Computed values

An O atom (bonded to 2 In and 1 Ga; 3.09 Å from the defect) at an O vacancy (charge +2; the missing O was bonded to 1 In, 1 Ga and 1 Zn; nearest metals Zn at 2.7 Å, Zn at 2.7 Å, Ga at 2.8 Å, In at 3.1 Å and Ga at 3.6 Å) in amorphous In-Ga-Zn-O (In:Ga:Zn = 2:1:2) was studied in r²SCAN (remark: such values missed their lab check; a learned potential made the glass; includes a lasting rearrangement of the glass; the sign means little, as η is near 1), where its C_Q(¹⁷O) equals -5.86 MHz and its EFG asymmetry parameter η equals 0.99. A C atom (in CH3; bonded to 3 H, and to Zn of the surface) of the adsorbed product of the step AlMe2(OiPr) → AlMe(OiPr)* + Me* on bare (10-10) facet of hexagonal wurtzite ZnO (coverage 0.75 per nm²) was studied in PBEsol ΔSCF on r2SCAN+rVV10 geometries (remark: its lab check passed, but had no case like this; the product may have lower forms), where its binding energy E_b of the carbon 1s level with respect to the vacuum level of the surface without adsorbates (calibrated to one measured line) equals 288.00 eV. Within HSE06 on r2SCAN geometries, a Zn atom (bonded to 3 O and 1 H; to 5 O without the defect; 1.80 Å from the defect) at two interstitial H from a split H2 (charge 0; as one H on metal and a hydroxyl; the metals nearest to either H are Zn at 1.7 Å, Zn at 1.8 Å, Ga at 2.3 Å, Zn at 2.5 Å and In at 2.7 Å) in amorphous In-Ga-Zn-O (In:Ga:Zn = 1:3:6) (remark: such values missed their lab check; a learned potential made the glass; the sign means little, as η is near 1) is found to have a C_Q (e²qQ/h) of ⁶⁷Zn of -27.1 MHz. Within PBEsol at r2SCAN's lattice, the complex formed by sulfur at the arsenic position and a gallium-site vacancy in ZB gallium arsenide (charge -2, C3v symmetry, local vibrational mode: the only one, 2-fold degenerate) (remark: may lie within the host's longitudinal optical band) is found to have a harmonic frequency calculated in the 64-atom host supercell with one k-point of 289 1/cm. Within rev-vdW-DF2, the elementary step Mo((CH3)3CN)2Cl2* → Mo((CH3)3CN)2Cl* + Cl* on an H-precovered (11.4 nm⁻²) Mo(110) slab (1.75 nm² cell) (remark: the barrier may be too high, as the path starts above the reactants' lowest state) is found to have a d_TS(Mo-Cl), breaking bond of 3.18 Å, an abs(ν_imag) at the TS, rigid slab of 59 1/cm, a q_ads(TS), net Bader charge of -1.66 e and a zero-point vibrational energy correction to the forward reaction barrier of -0.02 eV. the reaction Hf(NH3)Br* → HfBr* + NH3* on Hf/N-terminated HfN(100) was studied in optB88-vdW//rev-vdW-DF2 (remark: this method puts whole depositions too far uphill), where its reaction energy with each species adsorbed separately equals 0.06 eV. Within harmonic transition-state theory on rev-vdW-DF2, SiH2Cl2* dissociation to SiH2Cl* + Cl* on the (111) face of Si-terminated NiSi2 carrying 5.2 CH2CHCH2 per nm² (1.15 nm² cell) (remark: this method missed its lab check on clean surfaces' barriers; the layer has a lower arrangement that the search missed; the surface itself rearranges; the layer rearranges into a higher form than its reference, and a lower one may exist; the search may have missed a lower arrangement of the layer; the barrier may be too low, as DFT didn't follow the whole path) is found to have a common logarithm of the reaction probability per surface collision from the gas phase at 300 °C, layer blocking not included of -13.7. Within r²SCAN, the 12 O atoms (those within 4 Å of the defect) at an O vacancy holding one H (charge +1; as H on metal; the missing O was bonded to 2 In and 2 Zn; nearest metals Zn at 1.7 Å, In at 2.0 Å, In at 2.6 Å, Zn at 2.8 Å and Zn at 3.0 Å) in amorphous In-Ga-Zn oxide (In:Ga:Zn = 5:1:6) (remark: not checked against measurements; a learned potential made the glass; without the cell's charged background, about 0.2 eV higher per unit of positive charge) is found to have a site-averaged initial-state O 1s CLBE shift relative to the same sites without the defect of 0.06 eV. Within HSE06 ΔSCF on r2SCAN+rVV10 geometries, an N atom (bonded to 2 C and Hf, and to Ga of the surface) of intact adsorbed Hf(NEtMe)4 on amorphous InGaZnO4 bearing 6.9 OH groups per square nanometer (coverage 0.43 per nm²) (remark: its lab check passed, but had no case like this; one small patch, and a learned potential made the glass; the surface is metastable, as it has a lower form; at best metastable, as a reacted form is lower) is found to have a binding energy E_b of the nitrogen 1s level with respect to the vacuum level of the surface without adsorbates (calibrated to one measured line) of 403.41 eV. Within B3LYP-D4/C-PCM, the third saddle point along the aqueous-phase hydrolysis of the Si-N bond of the SiF3-N(SiH3)2 cluster (silicon nitride model) (no further explicit waters, etchant at 1 mol/L, associative path; at this point: Si-N breaks) is found to have an internuclear distance of the scissile Si–N bond to the leaving group of 2.632 Å and an absolute value of the imaginary frequency of 110 1/cm. an Al vacancy near the interface of pseudomorphic Al0.5Ga0.5N on GaN(0001) (3.5 Å into the Al0.5Ga0.5N from interface 2, the N face, (000-1), of GaN against Al0.5Ga0.5N, at a site bonded to 4 N) was studied in TASK (remark: one site in one model; a metastable level in HSE06; the defect moves or rebonds away from this site; not converged with the cell's size; the same calculation in HSE06 missed its lab check), where its ε(+3/+2) − E_VBM, GaN equals 0.39 eV. Within r2SCAN on HSE06 geometries, Mo on Zr's site in monoclinic ZrO2 in P21/c (charge +1, spin 1/2, about C1 symmetry, nucleus: O with 1 Mo at 2.09 Å and 3 Zr at 2.19 to 2.34 Å, 2.09 Å from the atom with the most spin) is found to have an eQV_zz/h at the ¹⁷O nucleus of -2.81 MHz and an integrated spin magnetization in the atom's Voronoi volume of 0.033 electrons.